Calculated properties

CeNi2P2 (space group No. 139) by r²SCAN-L (remark: doubtful: the average over energy may be far from the value at the Fermi level itself, and can even change the other way) => mean density of states in a window of roughly ±0.2 eV centred on EF 1.159 states/eV per atom
Cu2NiPt5 (space group No. 166) by r2SCAN => mean density of states in a window of roughly ±0.2 eV centred on EF 0.887 states/eV per atom, spin polarisation near the Fermi level -20.69 %, largest local spin magnetic moment μ_spin 1.063 μB
Cu4MnS5 (space group No. 82), (001) plane strained biaxially by -1% by PBEsol => mean density of states in a window of roughly ±0.2 eV centred on EF 0.439 states/eV per atom, spin polarisation near the Fermi level 41.06 %, largest local spin magnetic moment μ_spin 1.543 μB, energy difference ΔE with respect to the unstrained lattice 0.914 meV per atom, average in-plane stress (tensile positive) -0.795 GPa
AuPt2Sr6 (space group No. 162), (0001) plane strained biaxially by +2.4% by WC (remark: doubtful: the k-mesh, or the interpolation on it, may be too coarse) => mean density of states in a window of roughly ±0.2 eV centred on EF 0.549 states/eV per atom
IrLa3Mg3Pd2 (space group No. 189) by optB88-vdW => mean density of states in a window of roughly ±0.2 eV centred on EF 0.697 states/eV per atom
Ca2Ge3MgPt4 (space group No. 115), -3% (110) biaxial strain, out-of-plane dimension fixed by HISS => mean density of states in a window of roughly ±0.2 eV centred on EF 0.370 states/eV per atom
AgAl5CuNi (space group No. 156) by r2SCAN => mean density of states in a window of roughly ±0.2 eV centred on EF 0.237 states/eV per atom
NiRu2Si2 (space group No. 156) by r2SCAN => mean density of states in a window of roughly ±0.2 eV centred on EF 0.814 states/eV per atom
Co2Ta3V (space group No. 42) by LDA => mean density of states in a window of roughly ±0.2 eV centred on EF 0.934 states/eV per atom
Ni7Re (space group No. 225) by LDA => mean density of states in a window of roughly ±0.2 eV centred on EF 1.667 states/eV per atom, spin polarisation near the Fermi level -10.89 %, largest local spin magnetic moment μ_spin 0.263 μB
Al4CoHf2 (space group No. 8) by MS-PBEl => mean density of states in a window of roughly ±0.2 eV centred on EF 0.628 states/eV per atom
CdMnSi (space group P4/nmm) by r2SCAN (remark: not the ground state) => mean density of states in a window of roughly ±0.2 eV centred on EF 0.441 states/eV per atom, spin polarisation near the Fermi level -10.11 %, G_VRH 37.90 GPa, Young's modulus E in the Hill approximation 97.06 GPa, elastic stiffness c11 132.2 GPa, elastic stiffness c12 22.32 GPa